Formula	Case	Theory	Remark	Shortest bond from adsorbate Cl to surface Ti [Å]
SiHCl3 on the bare (001) surface of TiSi2 in the C54 structure	adsorbed as the whole molecule, 0.64 per square nanometre	optB88-vdW	the thin slab distorts; the surface is metastable, as it has a lower form; at best metastable, as a reacted form is lower in r2SCAN+rVV10	2.74